- WSTe [C2/m, No. 12]: rVV10 formation enthalpy -0.20 eV atom⁻¹